First-principles data

Calculations on Be substituting for B (Be_{B}) in Al7BN8 (Cm) with HSE (remark: further charges may be stable) yield a luminescence band width at 300 K for capture of an electron by the defect with charge 0 of 0.71 eV.

Calculations on N on O's site in LuYO2(O2) (Cm) (site 2a at 0.59 0 0.78) with r2SCAN with HSE06 band edges (remark: further charges may be stable) yield a luminescence band width at 300 K for capture of an electron by the defect with charge 0 of 0.73 eV.

Calculations on Co substituting for Mo (Co_{Mo}) in yttrium molybdate (P-42_1m) (site 4e at 0.21 0.71 0.64) with r2SCAN with HSE06 band edges yield a luminescence band width at 300 K for capture of an electron by the defect with charge 0 of 0.71 eV.

With r2SCAN with HSE06 band edges, we obtain for Li substituting for Mg (Li_{Mg}) in magnesium thioaluminate (Pnma) a luminescence band width at 300 K for capture of an electron by the defect with charge 0 of 0.50 eV.